Computed values

RPBE gives the Nb$_{Mo}$-H$_{i}$ complex in molybdenite (MoS$_{2}$) in P6$_{3}$/mmc, hexagonal (2H polytype, at the measured lattice, charge 0, Cs symmetry, local vibrational mode: the 2nd highest of 3, a bend or wag of H across its bond to S) (remark: the structure may be metastable in r2SCAN) a harmonic vibrational frequency of 532 1/cm.